Calculated properties

At the r²SCAN level, tetragonal MnNi₃ in #123 (remark: not the ground state; doubtful: it includes the strain energy of another functional's geometry) shows a formation energy of -0.04 eV/atom. At the GGA-PBE level, Na3GdBr6 in R3 (-0.75% uniaxial strain along [0001]) shows a magnetic moment of 0.70 μB/atom. According to GGA-PBE, Cu2InAlO4 in P-3m1 has a theoretical smallest direct gap of 1.213 eV. Experiment gives ZnS0.5Te0.5 (alloy) a band gap of 2.36 eV. According to GGA-PBEsol, tetragonal ordered ZnS₀.₅Te₀.₅ in #115 has a theoretical band gap of 0.91 eV. According to SevenNet-l3i5 (machine-learned potential), Ga3Al3P4As2 in Pmm2 (-1% uniaxial strain along [010]) has an energy relative to the unstrained cell of 0.676 meV/atom and a uniaxial stress, positive in tension of -1.001 GPa. At the LAK level, L10 MnGa in P4/mmm (+0.5% biaxial strain in the (001) plane) shows a magnetic moment of 1.45 μB/atom. At the SevenNet-l3i5 (machine-learned potential) level, orthorhombic CdSbSnBr in #59 (uniaxial strain ∥ [010]: -1.5%) shows a volume of 29.8 Å³/atom. According to GGA-PBE, hexagonal TmMn₃FeC in #191 has a formation energy of -0.06 eV/atom.